Computed values

interstitial H near the interface of Al2O3 on As-terminated In0.5Ga0.5As(001), depth 1.2 Å in In0.5Ga0.5As from interface 2, bottom In0.5Ga0.5As(001) face (As-terminated) in contact with Al2O3, As coordination 1 at charge +1 and 1 at charge -1 by HISS (remark: one site in one model; includes a wider rearrangement of the stack; the same calculation in HSE06 missed its lab check) → +1/-1 trap level above the In0.5Ga0.5As valence band edge 0.81 eV